First-principles data

zinc-blende gallium phosphide (space group F-43m, No. 216), Cr on the Ga site, most stable configuration of each charge state; HSE06 (remark: not checked against measurements); lowest principal value of the force dipole tensor at defect charge q = 0 (positive when it dilates the crystal) -2.1 eV; intermediate eigenvalue of the elastic dipole tensor in charge state 0 (positive for lattice expansion) -1.7 eV; elastic dipole tensor, max. principal value (q = 0, > 0 for expansion) 4.7 eV
decomposition of surface-bound CH3CH2OH to surface-bound CH3CHOH and hydrogen adatom on Pt(111); optB88-vdW//rev-vdW-DF2 (remark: the same calculation in rev-vdW-DF2 missed its lab check); activation barrier relative to the adsorbed reactant 0.67 eV; ETS − E(gas-phase reactant) -0.06 eV
reaction Al(CH3)3* → Al(CH3)2* + CH3* on Al-terminated γ-TiAl(110) precovered with 3.7 CH3CH(CH3)O per nm², simulation cell of 1.37 nm² in the surface plane; RPBE//rev-vdW-DF2 (remark: an adsorbed state may be short-lived; it may split as it lands; the layer rearranges into a higher form than its reference, and a lower one may exist; the search may have missed a lower arrangement of the layer; the barrier may be far too high, as the top wasn't joined to the reactant; no saddle, as the path falls straight to the products; the reactant is unbound in this method, so this means little); Ea along the proposed path (from the adsorbed reactant) 1.77 eV
HfSSe-on-ZrS2 bilayer, AbC AbC stacked, with the HfSSe layer ordered Se-Hf-S upward, stacking listed bottom to top, anions in uppercase, layers strained to a common in-plane lattice constant; optB86b-vdW (remark: not checked against measurements; sensitive to the choice of valence shells); vdW gap d_vdW (atomic plane to atomic plane) 2.971 Å
SiO2-on-Si3N4 structure, added Se atom (bonded to 2 Si at 2.19 to 2.23 Å with an angle of 98°; 5.6 Å into the amorphous Si3N4 from the interface) at an N dangling bond (backed by two Si) with Se in place of the N (charge 0; 5.6 Å into the amorphous Si3N4 from the interface) in a stack; HSE06 ΔSCF (remark: atoms' shifts narrowly missed their lab check; one small model of the interface); ΔEB(Se 3d) relative to H2Se(g) (solid from E_VBM of a-Si3N4, gas from E_vac) -9.51 eV
diamond(100)-(2×1), with one H on each dimer atom, after replacing 4.0 H per nm² by F, lateral cell area of 1.01 nm²; HSE06//r2SCAN+rVV10 (remark: r2SCAN+rVV10 missed its lab check on level shifts); E_HOMO of the slab's top half (vs. vacuum level) -6.13 eV; conduction band minimum of the slab's upper half relative to vacuum -0.55 eV
amorphous In-Ga-Zn oxide (In:Ga:Zn = 2:3:1), O vacancy (charge +1; the missing O was bonded to 1 In and 2 Ga; nearest metals Ga at 1.8 Å, In at 2.0 Å, Ga at 2.2 Å, Zn at 3.0 Å and In at 3.2 Å); HSE06 on r2SCAN geometries (remark: not checked against measurements; a learned potential made the glass; this form is never the stable one in HSE06); rms width of the whole ESR spectrum from In, Ga and H hyperfine coupling 100.3 mT; rms width of the whole ESR spectrum from In, Ga and H hyperfine coupling with the dominant nucleus omitted 51.8 mT; spin delocalization (participation ratio, fraction of the ~170-atom cell) 0.042
MgO (space group Fm-3m), Ga on Mg's site next to N on O's site, charge +1, spin 1/2, about C2v symmetry, nucleus: O with 6 Mg at 2.08 to 2.12 Å, 3.01 Å from the atom with the most spin, mean of 2 alike; PBEsol on HSE06 geometries; a_iso(¹⁷O) 1.41 MHz; electron–nuclear dipolar coupling constant T for ¹⁷O (A∥ = A_iso + 2T) -0.12 MHz; CQ(¹⁷O) 0.41 MHz; N↑ − N↓ in the atom's Voronoi cell -0.002 electrons
otherwise H-covered Ge(001)-2×1, reaction SnCl3* + H* → SnCl2* + HCl(g) (elimination from an adsorbed fragment; the group's Cl leaves with the other site's H) at the two atoms of one dimer (Ge-SnCl3 and Ge-H), 2.56 nm² cell; RPBE//r2SCAN+rVV10 (remark: not checked against measurements; no saddle was found; the path's product lies well above the lowest; the surface rearranged as it relaxed); E_act 1.54 eV
interstitial C beneath the Ni-terminated (100) surface of δ-Ni2Si, lattice parameters ordered b < a < c, 1.9 atoms nm⁻² C, minimum-energy site at most 2.15 Å deep; rev-vdW-DF2; lowest of the three C normal-mode frequencies in a rigid host 333 1/cm; frequency ν of the second stiffest of the three localized C modes with the host held fixed 386 1/cm; highest of three vibrational eigenfrequencies with only the C atom free to move 509 1/cm
PtSi (platinum silicide) (space group Pnma, No. 62), free-standing (100) slab, 1.68 nm thick,, 24 atomic planes, both surfaces ending in Si 0.96 Å above the adjacent Pt plane as cut; r2SCAN (remark: this method missed its lab check on elements' work functions); WF 5.08 eV
hydroxylated m-ZrO2(-111) slab with 4.5 bridge-bonded OH per nm² of surface, C atom (in C7H11NZr; bonded to H, 2 C and Zr; one of 5 alike) of the adsorbed product of the step O-H* + O-Zr(C5H5)(NMe2)2* → (O)2Zr(C5H5)(NMe2)* + HNMe2 (earlier: ZrCp(NMe2)3 binds at O-H and loses NMe2 as HNMe2), adsorption density 0.75 nm⁻²; r2SCAN on r2SCAN+rVV10 geometries (remark: the product may have lower forms); initial-state Bader charge of C (no core hole) -0.15 e; q_Bader(C) with the core hole (hole charge included) -1.28 e; core-hole-induced increase in the adsorbate's Bader electron count (overestimates CT) 0.20; full span of initial-state C 1s XPS shifts within the set of like atoms (highest − lowest) 0.20 eV
OH⁻ attack on an AlCl2(H2O)-PH2 cluster representing AlP with Al–P bond rupture in aqueous medium, hydrolysis in 1 M etchant with 3 extra explicit solvent waters; PBE0-D3(BJ)/SMD//B3LYP-D4 (remark: this method missed its lab check; includes the metal's uptake of water; the metal may hold too few waters); Gibbs free energy of the reactant complex relative to the separated reactants at 25 °C -78.8 kJ/mol; TS Gibbs energy relative to the separated reactants at 25 °C (Al-P breaks, H transfers) -27.2 kJ/mol; relative Gibbs energy of the post-reaction complex (25 °C, separated reactants as zero) -141.0 kJ/mol
AlH(CH3)2(ads) → Al(CH3)2(ads) + H(ads) on iPr-dad-precovered (1.2 nm⁻²) Al/Ni-terminated NiAl(110), 1.64 nm² cell, iPr-dad: 1,4-diisopropyl-1,4-diazabutadiene; r2SCAN+rVV10//rev-vdW-DF2 (remark: this method puts whole depositions too far uphill); surface reaction energy ΔE, each adsorbate in its own cell -0.23 eV
(101) surface of α-cristobalite SiO2 with 4.9 Q³ silanols per nm², reaction O-BH2* + H2O → O-BH(OH)* + H2 (co-reactant's ligand exchange; following O-H* + BH3 → O-BH2* + H2; the grafted B is bonded to one O of the surface), periodic cell with a 1.63 nm² cross section; HSE06-D3(BJ)//r2SCAN+rVV10 with a ωB97M-V cluster correction (remark: r2SCAN+rVV10 missed its lab check on barriers); activation energy Ea measured from the adsorbed state 1.02 eV; transition state energy ETS referenced to the non-interacting reactants 0.14 eV; reverse barrier height measured from the adsorbed product state 1.54 eV
gaseous AsCl2(OtBu), name: (tert-butoxy)dichloroarsine; binary-encounter-Bethe (BEB) theory on G0W0 levels//ωB97X-D3(BJ) (remark: not checked against measurements); total electron-impact ionization cross section at 12 eV 0.454 Å²; total electron-impact ionization cross section at 15 eV 2.92 Å²; total electron-impact ionization cross section at 20 eV 8.35 Å²; total electron-impact ionization cross section at 30 eV 16.1 Å²; total electron-impact ionization cross section at 50 eV 22.3 Å²; total electron-impact ionization cross section at 70 eV 23.5 Å²
monoclinic HfO2 (space group P21/c), Mg on Hf's site next to S on O's site, charge -1, spin 1/2, on the O site with 3 Hf at a mean 2.08 Å, about C1 symmetry, nucleus: S with 1 O at 2.31 Å, 1 Mg at 2.36 Å and 3 Hf at 2.47 to 2.88 Å, part of the defect and with the most spin; HSE06 (remark: this charge is never the stable one; the isotropic part lacks core polarization); smallest-magnitude principal value of the ³³S hyperfine tensor 14.6 MHz; intermediate-magnitude principal value of the ³³S hyperfine tensor 15.4 MHz; largest-magnitude principal component of A(³³S) 166 MHz
interstitial oxygen near the interface of an Al2O3 layer on Ga-terminated GaAs(001), 2.4 Å into the GaAs from interface 2, the lower cation-terminated (001) face of GaAs against Al2O3, bonded to 1 As + 1 Ga at charge 0, bonded to 4 Ga at charge -2, Fermi level at the VBM of GaAs, against O2 molecules; HSE06 (remark: one site in one model; its depth differs with its charge; not checked against measurements); E_form(q = -1) 1.45 eV; E_form(q = -2) 1.59 eV
the third transition state in the aqueous cleavage of the Ta-O bond of TaO(OH)2-OTaO(OH)2 (a cluster model of Ta2O5) by H3PO4, 4 further explicit waters, etchant at 1 mol/L, a path on which the metal first binds the new group; at this point: H transfer; ωB97M-V/SMD//B3LYP-D4; Ta-O Wiberg bond order (bond to the leaving group) 0.63; IAO charge on the central Ta atom 2.01 e; IAO charge on the leaving O -0.84 e
ZnO (space group P6_3mc) doped with 5.9×10²⁰ cm⁻³ of H replacing 1.39% of the O atoms, non-SOC calculation, ordered array of neutral impurities, host at its undoped r2SCAN lattice constants; LAK on r2SCAN geometries (remark: the same calculation in HSE06 missed its lab check); theoretical Δ(EC − EV) of the pristine host with the same density n of jellium-compensated electrons -0.004 eV; increase in the optical gap ΔEg,opt (undoped host, equal electron density in jellium) 0.920 eV; optical mass m_opt with the donors replaced by host atoms and jellium at the same free-electron count 0.398 m₀; unscreened Drude plasma energy with the dopants replaced by jellium at the same free-electron density 1.43 eV
bare Cu(111), surface Cu atom (bonded to 9 Cu, and to O of the adsorbate; 0.1 Å above the adsorbate-free surface's top heavy atom) beside intact adsorbed BuPO3H2, coverage 0.67 per nm²; PBEsol ΔSCF on r2SCAN+rVV10 geometries (remark: its lab check passed, but had no case like this); Cu 2p3/2 BE (vs. EF, one-point calibration to experiment) 932.41 eV; Cu 2p3/2 binding energy shift relative to the substrate peak -0.40 eV
surface reaction CH3OH* → CH3* + OH* on Mo(110) precovered with 2.3 (EtCp)/nm², simulation cell of 1.75 nm² in the surface plane; RPBE//rev-vdW-DF2; activation energy of the reverse reaction from the separately adsorbed products 2.42 eV; ETS − E(gas-phase reactant) 1.62 eV
N2H4 on Ir(111) precovered with C5HF6O2 (hfac) at 1.9 per nm², 1.61 nm² cell, hfac: hexafluoroacetylacetonate; rev-vdW-DF2; closest N(ads)–Ir(surf) contact 2.13 Å; d_max(N-H) within the adsorbate 1.04 Å; intra-adsorbate N–N bond length 1.48 Å
metal-ferroelectric-metal stack of (001)-oriented P4mm PbZr0.5Ti0.5O3 and Ag(001) electrodes at zero bias, 16 cation planes thick, ending in (Zr,Ti)O2 below and PbO above, ordered alloy, fcc Ag strained to fit the film, single domain, polarized away from the top interface; TASK on r2SCAN+rVV10 geometries (remark: the same calculation in HSE06 missed its lab check; an interface reacted); n-type SBH (polarization away from the interface) 1.71 eV; EC − EF at the interface that the polarisation points towards 0.42 eV; depth of the valence-band maximum below the electrode Fermi level (P away from the interface) 1.70 eV; hole Schottky barrier height with polarization pointing toward the interface 2.99 eV
Mo3Si (space group Pm-3n), Li on Mo's site; PBEsol on r2SCAN geometries (remark: not checked against measurements); defect formation energy of dissolved Li, chemical potentials fixed by bulk Li and bulk Mo 1.24 eV
HCOOH adsorbed on Rh(211) precovered with 9.4 CO per nm², 1.07 nm² cell; rev-vdW-DF2; Bader charge on the adsorbate (net) 0.08 e; change in surface work function after adsorption -0.29 eV; upper end of the adsorbate's harmonic vibrational spectrum 3327 1/cm
Hf2Si2O5N2 with an amorphous structure, reaction Hf-O + NH3 → Hf-NH2 + H-O of one molecule with one Hf-O bond, one Hf–O bond (2.24 Å, chosen for a low saddle-point energy), Hf under attack 6-fold coordinated by O, leaving O shared by 1 Si and 2 Hf at 98° and 142° to the bond; r2SCAN+rVV10 (remark: barely checked against measurements; a learned potential made the glass; other bonds change too; probably about 0.2 eV too low, to judge by coupled cluster on molecules; the search is unsure in glasses with a metal; includes a lasting rearrangement of the glass); transition-state energy relative to the gas-phase molecule and pristine glass -0.35 eV
adsorbate-free Ru(0001), gain peak (mostly the antisymmetric deformation of CH3 bonded to C; the lower in wavenumber of 2 such) in the infrared difference spectrum (after less before, reacting groups only, field normal to the surface, 20 cm-1 line width) of the step Cu(acac)2 → Cu(acac)* + acac*, lateral cell size 1.0 nm²; r2SCAN+rVV10 (remark: not checked against measurements; the product may have lower forms); ΔIIR gained per cell (equal-height single line) 19 km/mol
WC (tungsten carbide) (space group P-6m2, No. 187), WC prototype, tensile loading in the [0001] direction at fixed hydrostatic pressure P = 4 GPa, other stresses relaxed, stress and strain referenced to equilibrium at P; r2SCAN; lateral strain ε_lat normal to the plane containing the load axis and [2-1-10] at 1% longitudinal tensile strain -0.2 %; lateral strain ε_lat normal to the plane containing the load axis and [2-1-10] at 2.5% longitudinal tensile strain -0.4 %; lateral strain ε_lat normal to the plane containing the load axis and [2-1-10] at 5% longitudinal tensile strain -0.8 %; lateral strain ε_lat normal to the plane containing the load axis and [2-1-10] at 7.5% longitudinal tensile strain -1.2 %; lateral strain ε_lat normal to the plane containing the load axis and [2-1-10] at 10% longitudinal tensile strain -1.6 %; lateral strain ε_lat normal to the plane containing the load axis and [2-1-10] at 12.5% longitudinal tensile strain -1.9 %
InAl3As4 (space group P-43m), interstitial Ta, an ordered alloy; DD-RSH-CAM (remark: a lower state may be missing; this method missed its lab check on levels); ZPL energy for hole capture by the +1 charge state 1.19 eV; dFC (hole capture, initial charge state +1) 0.16 eV; average phonon energy for hole capture in charge state +1 33 meV; lower bound on the Huang–Rhys factor S for hole capture in charge state +1 5.0; classical NMP hole-capture barrier (initial charge state +1) 1.66 eV; Eem (radiative h⁺ capture, initial charge +1) 1.03 eV
bare β-Ga2O3(010), O atom (in OH; bonded to H, and to 2 Ga of the surface) of the adsorbed product of the step H2O → OH* + H* (H2O dissociates at a bond to H), coverage 0.73 per nm²; HSE06 ΔSCF on r2SCAN+rVV10 geometries (remark: not checked against measurements; the surface is metastable, as it has a lower form; the product may have lower forms); EB(O 1s) − EB(O 1s of O bonded to 2 H in gas-phase H2O) -1.61 eV
O-covered Ta(110) at a coverage of 9.8 O atoms/nm², starting from the clean surface, reaction H2O(g) → O(surface) + H2(g), lateral cell area of 0.92 nm²; r2SCAN+rVV10 (remark: this method missed its lab check); average ΔE of reaction over the coverage range from zero to the present coverage -2.68 eV